crystal & space group & case & lab value & method & remark & result \\
\hline
Bi1 Lu1 O2 & #166 & uniaxial strain ε = +1.5% along [0001] & - & PBEsol & - & density of states within about 0.2 eV of the Fermi level 0.133 states/eV per atom; energy relative to the unstrained cell 2.735 meV/atom; uniaxial stress, positive in tension 3.534 GPa \\
BaCu4As2 & R-3m & - & - & r²SCAN-L & - & density of states within about 0.2 eV of the Fermi level 0.239 states/eV per atom \\
BaCoC2O6 & R-3m & spins alternating (10-10) planes & - & HSE06 & - & net moment 0.0 μB per atom \\
Co1 Ga1 Ru1 Zr1 & #216 & - & - & HSE06 & - & energy of formation -0.6 eV per atom \\
Ag1 Pd2 Zn1 & #225 & - & - & MACE-MPA-0 (machine-learned potential) & - & energy of formation -0.3 eV per atom \\
As2 Pd1 Y1 & #129 & - & - & PBEsol & - & bulk modulus 97 GPa \\
PbSn2Se2Te & P3m1 & - & - & B1WC & doubtful: the cell may not be fully relaxed & calculated smallest direct gap 0.387 eV \\
In2 Mg1 N4 Sn1 & #25 & - & - & optB88-vdW & - & density of states within about 0.2 eV of the Fermi level 0.031 states/eV per atom \\
CaHfN2 & Pmmn & - & - & BLYP & - & transverse speed of sound in a polycrystal 2.157 km/s; elastic Debye temperature 285.3 K \\
Cd2SnSSe2 & P-3m1 & - & - & LDA & doubtful: it includes the strain energy of another functional's geometry & energy of formation -0.5 eV per atom \\
Ba5 Cd5 Zn1 & #38 & +2% equibiaxial strain in (001) & - & r2SCAN & - & calculated band gap 0.0 eV \\
α-PbO & - & uniaxial [110] strain of +2%, laterally clamped & - & LDA & - & energy relative to the unstrained cell 3.433 meV/atom; uniaxial stress, positive in tension 2.885 GPa \\
SrAg2SiTe3Se & P1 & - & - & TASK & - & calculated smallest direct gap 0.656 eV \\
Pb3ZnSeTe3 & P3m1 & - & - & TASK & - & onset of strong absorption (10 per μm) 2.604 eV; reflectance at 589 nm 24.81 %; refractive index at 589 nm 2.982; extinction coefficient at 589 nm 0.080; refractive index at 193 nm 1.274; extinction coefficient at 193 nm 1.976 \\
high-temperature tetragonal La$_{2}$NiO$_{4}$ & - & - & La2NiO4 (phase not stated): ordered moment = 1.68 μB (for Ni, neutron diffraction) & BEEF-vdW & not the ground state & density of states within about 0.2 eV of the Fermi level 0.286 states/eV per atom; spin polarisation near the Fermi level -59.10 %; largest spin moment on one atom 1.020 μB \\
Ga1 In1 O6 Sc2 & #148 & ordering with R$\bar{3}$ symmetry, 33% of pairs unlike & - & r2SCAN & - & energy of formation -2.8 eV per atom \\
Bi2 Fe1 O6 Ru1 & #123 & - & - & r²SCAN+rVV10 & - & density of states within about 0.2 eV of the Fermi level 0.234 states/eV per atom; spin polarisation near the Fermi level -68.77 %; largest spin moment on one atom 4.003 μB \\
C1 S2 & #64 & +4.5% equibiaxial strain in (010) & - & HSE06+D3 & - & calculated band gap 4.3 eV \\
K1 Li1 Nb2 S6 & #146 & +2% equibiaxial strain in (10$\bar{1}$0) & - & r2SCAN & - & hole mass (harmonic mean over directions) 0.815 m_e; energy relative to the unstrained cell 3.019 meV/atom; mean in-plane stress, positive in tension 0.966 GPa \\
SrCaIrRh3 & R3m & +3% biaxial strain in the (11-20) plane & - & LAK & - & calculated band gap 0.0 eV \\
Co1 Li1 Pb1 Zr1 & #129 & - & - & BEEF-vdW & doubtful: it includes the strain energy of another functional's geometry & energy relative to the F-43m order 123.4 meV/atom \\
Al3 Ga5 Se7 Te1 & #156 & -1.5% equibiaxial strain in (0001) & - & r²SCAN+D3(BJ) & - & volume 25 Å³ per atom \\
Co2Ag & I4/mcm & on the lattice of Co2Cu & - & PBEsol & - & calculated band gap 0.0 eV \\
Ta1 Ti4 V2 W2 & #12 & - & - & HSE06 & - & density of states within about 0.2 eV of the Fermi level 0.867 states/eV per atom \\